Computed values

Calculations on Al substituting for Si (next to 3 Hf, 1 Si and 5 Ti) in Hf2Ti3Si4 (space group P21/c) (12.5% Al) with r²SCAN+SOC yield an electronic density of states near the Fermi level (within about 0.4 eV) of 0.616 states/eV per atom.
Calculations on a neutral Pd vacancy (13-fold site) in MgPd5Zn2 (space group I4/mmm) (32-atom cell) with GAM yield an electronic density of states near the Fermi level (within about 0.4 eV) of 0.255 states/eV per atom.
Calculations on ZrTi4Mn (space group C2/m, no. 12) with HSE06 yield an electronic density of states near the Fermi level (within about 0.4 eV) of 0.535 states/eV per atom.
Calculations on Sc3PdAg2 (space group P4/mmm, no. 123) with PBEsol yield an electronic density of states near the Fermi level (within about 0.4 eV) of 0.899 states/eV per atom.
With HISS, we obtain for the neutral vanadium self-interstitial in VZn3Ga3 (space group R-3m, no. 166) (cell size N_atoms = 28) an electronic density of states near the Fermi level (within about 0.4 eV) of 0.240 states/eV per atom.
Calculations on the point defect V_Ni (q = 0) (next to 3 As) in ordered LaNiAs0.5P0.5 (space group P-6m2, no. 187) (cell size N_atoms = 24) with PBEsol yield an electronic density of states near the Fermi level (within about 0.4 eV) of 0.549 states/eV per atom.
Calculations on the point defect Sn_Al (site 1 of 3) in La2PdCu3Al4 (space group P-4m2, no. 115) (substituted fraction x = 1/16) with AM05 yield an electronic density of states near the Fermi level (within about 0.4 eV) of 0.650 states/eV per atom.
With LDA, we obtain for Mn3FeNi12 (space group Cmmm) an electronic density of states near the Fermi level (within about 0.4 eV) of 0.983 states/eV per atom, a spin polarization around the Fermi energy of -10.50 % and a highest spin moment of any atom of 3.462 μB.
With LAK, we obtain for ordered NbAs0.5P0.5 (space group Cm, no. 8) an electronic density of states near the Fermi level (within about 0.4 eV) of 0.232 states/eV per atom.
Calculations on Ag6Au2Al (space group Immm, no. 71) with PBEsol+D3(BJ) yield an electronic density of states near the Fermi level (within about 0.4 eV) of 0.281 states/eV per atom.
With r2SCAN, we obtain for Tl substituting for In (site 1 of 5) in Ca3In12Sn (space group P4/mmm) (1 in 24) an electronic density of states near the Fermi level (within about 0.4 eV) of 0.451 states/eV per atom.
With HSE06, we obtain for MgTiIrRh (space group F-43m, no. 216) an electronic density of states near the Fermi level (within about 0.4 eV) of 0.108 states/eV per atom.
Calculations on Si3C2Ge (space group P1) with vdW-DF2 yield an electronic density of states near the Fermi level (within about 0.4 eV) of 0.108 states/eV per atom.
Calculations on the point defect V_S (q = 0) (next to 2 Co, 1 Cu and 1 Ni) in CuCoNiS4 (space group Imma, no. 74) (cell size N_atoms = 28) with PBEsol yield an electronic density of states near the Fermi level (within about 0.4 eV) of 0.448 states/eV per atom.
Calculations on the point defect Fe_Ni in MnNiN2 (space group I-42d, no. 122) (substituted fraction x = 1/8) with PBEsol yield an electronic density of states near the Fermi level (within about 0.4 eV) of 0.689 states/eV per atom.
With r2SCAN, we obtain for the point defect Te_B in Ta3B2 (space group P4/mbm, no. 127) (substituted fraction x = 1/12) an electronic density of states near the Fermi level (within about 0.4 eV) of 0.249 states/eV per atom.
With HSE06+D3(BJ), we obtain for I substituting for S (3-fold site) in Bi3S4 (space group R-3m) (1 in 16) an electronic density of states near the Fermi level (within about 0.4 eV) of 0.306 states/eV per atom.
With r2SCAN, we obtain for the point defect Sb_Ta in B1 tantalum carbide (substituted fraction x = 1/27) an electronic density of states near the Fermi level (within about 0.4 eV) of 0.260 states/eV per atom.
Calculations on the point defect V_Al (q = 0) (10-fold site) in YAg6Al4 (space group P-6m2, no. 187) (cell size N_atoms = 33) with r2SCAN yield an electronic density of states near the Fermi level (within about 0.4 eV) of 0.382 states/eV per atom.
Calculations on Ca2Cu3ZnGa4 (space group P-4m2, no. 115) with r²SCAN+SOC yield an electronic density of states near the Fermi level (within about 0.4 eV) of 0.402 states/eV per atom.
With r2SCAN, we obtain for the point defect Cr_V in Ta2Nb3VC3 (space group P3m1, no. 156) (substituted fraction x = 1/4) an electronic density of states near the Fermi level (within about 0.4 eV) of 0.393 states/eV per atom.
Calculations on the point defect Ni_Fe (q = 0) (next to 4 Co and 4 Ni) in Fe4Co3Ni (space group Pmmm, no. 47) (cell size N_atoms = 32) with r2SCAN yield an electronic density of states near the Fermi level (within about 0.4 eV) of 0.594 states/eV per atom, a spin polarization around the Fermi energy of -53.92 %, a total magnetic moment per cell of 71.07 μB and a highest spin moment of any atom of 3.148 μB.
With r2SCAN, we obtain for Cr4VTe8 (space group P-3m1, no. 164) an electronic density of states near the Fermi level (within about 0.4 eV) of 0.412 states/eV per atom, a spin polarization around the Fermi energy of 63.91 % and a highest spin moment of any atom of 3.209 μB.
With HSE06, we obtain for Mn2Fe3Co2Ni3 (space group Pm) an electronic density of states near the Fermi level (within about 0.4 eV) of 0.362 states/eV per atom, a spin polarization around the Fermi energy of -43.35 % and a highest spin moment of any atom of 3.674 μB.